crystal	functional	remark	change in work function at 1/4 ML [eV]
O/Pt(111)	HSE06	may be unconverged	0.15